DFT results

LDA predicts that B2CSe (R3m) has an orientationally averaged effective hole mass (harmonic average) of 0.362 m_e. PBE+D3(BJ) gives Ag8SO3 (F-43m) an orientationally averaged effective hole mass (harmonic average) of 0.469 m_e. PBEsol gives K2NaLiTa4O12 (#38) (remark: doubtful) an orientationally averaged effective hole mass (harmonic average) of 1.692 m_e. GLLB-SC predicts that orthorhombic SiP2 (Pbam) has an orientationally averaged effective hole mass (harmonic average) of 0.779 m_e. r²SCAN gives hawleyite (cadmium(II) sulfide) an orientationally averaged effective hole mass (harmonic average) of 0.348 m_e, a GH of 16.95 GPa, a polycrystalline Young's modulus (Hill) of 46.53 GPa, a C11 of 72.89 GPa, a C12 of 54.88 GPa and a C44 of 25.84 GPa. Experiment gives CdS (P63mc) a hole mass of 0.8 m_e (density-of-states), a shear modulus of 15 GPa and a Young's modulus of 45 GPa. PBEsol+D3 predicts that a sheet of HgSbSeS2 has an orientationally averaged effective hole mass (harmonic average) of 0.463 m_e. PBE predicts that Hf2GeSiO8 (#82) has an orientationally averaged effective hole mass (harmonic average) of 1.499 m_e. r²SCAN predicts that a sheet of MoSeTe (R3m) (1 layer) has an orientationally averaged effective hole mass (harmonic average) of 0.757 m_e. PBE+D3(BJ) gives a freestanding sheet of WMoSe4 (#51) (2-layer slab) an orientationally averaged effective hole mass (harmonic average) of 1.257 m_e. PBE+D3 gives a freestanding sheet of In2SeS (#160) (4-layer slab) an orientationally averaged effective hole mass (harmonic average) of 2.469 m_e. mBJ gives ZrTiSnSiO8 (#119) an orientationally averaged effective hole mass (harmonic average) of 4.591 m_e. LDA gives SnGeS2 (Pmc21) an orientationally averaged effective hole mass (harmonic average) of 0.318 m_e. PBE gives a freestanding sheet of 2H-cadmium(II) iodide (#164) (layer count 1) an orientationally averaged effective hole mass (harmonic average) of 0.743 m_e. LDA gives InGa3Se4 (#6) an orientationally averaged effective hole mass (harmonic average) of 0.115 m_e. r²SCAN predicts that Cs4SnPb3Br12 (#229) has an orientationally averaged effective hole mass (harmonic average) of 0.147 m_e. PBE gives YSc4AlInN7 (#8) an orientationally averaged effective hole mass (harmonic average) of 0.460 m_e. LDA predicts that Al3P2As (#44) has an orientationally averaged effective hole mass (harmonic average) of 0.308 m_e, a GH of 44.88 GPa and a polycrystalline Young's modulus (Hill) of 114.4 GPa. LDA predicts that SnPtS4 (C2/m) has an orientationally averaged effective hole mass (harmonic average) of 0.506 m_e. r²SCAN predicts that YInSc3N5 (Cm) has an orientationally averaged effective hole mass (harmonic average) of 0.576 m_e. PBEsol predicts that Ga6P5N (P31m) has an orientationally averaged effective hole mass (harmonic average) of 0.264 m_e, a GH of 56.78 GPa, a polycrystalline Young's modulus (Hill) of 142.1 GPa, a frequency of the highest optical mode at Γ in the computed cell of 548.1 cm⁻¹, a GaN–GaP mixing energy (P63mc endmembers as reference) of 63.09 meV/atom and a VRH Poisson's ratio of 0.251. PBE+D3(BJ) gives Mg2ZnCl6 (C2/m) (remark: doubtful) an orientationally averaged effective hole mass (harmonic average) of 2.283 m_e. WC predicts that InScGaAlO6 (#8) (remark: doubtful) has an orientationally averaged effective hole mass (harmonic average) of 2.130 m_e. PBE predicts that Na4SiGeS5O (#8) has an orientationally averaged effective hole mass (harmonic average) of 1.308 m_e and a Na4SiGeO6–Na4SiGeS6 mixing energy (Cm endmembers as reference) of -8.736 meV/atom. PBE predicts that NaLiCo2O4 (#12) (remark: doubtful) has an orientationally averaged effective hole mass (harmonic average) of 4.445 m_e. PBEsol gives GdGaO3 (gadolinium orthogallate) (#12) (remark: doubtful) an orientationally averaged effective hole mass (harmonic average) of 2.155 m_e. PBE+D3(BJ) predicts that a freestanding sheet of GaS (gallium(II) sulfide) (#186) (3-layer slab) has an orientationally averaged effective hole mass (harmonic average) of 4.727 m_e. PW91 gives rock-salt barium monoxide an orientationally averaged effective hole mass (harmonic average) of 1.035 m_e. RPBE gives SrPbTi2O6 (Fm-3m) (remark: doubtful) an orientationally averaged effective hole mass (harmonic average) of 1.478 m_e. r²SCAN gives YInAl2O6 (R3) an orientationally averaged effective hole mass (harmonic average) of 1.653 m_e. PBEsol predicts that Sc4AlGa3O12 (#146) (remark: doubtful) has an orientationally averaged effective hole mass (harmonic average) of 2.381 m_e. rVV10 predicts that a freestanding sheet of 2H-tungsten telluride (2-layer slab) has an orientationally averaged effective hole mass (harmonic average) of 0.421 m_e. r²SCAN+D3(BJ) predicts that a freestanding sheet of GeCrTe3 (#148) (2-layer slab) has an orientationally averaged effective hole mass (harmonic average) of 0.238 m_e and a maximum spin magnetic moment on a single atom of 3.317 Bohr magnetons.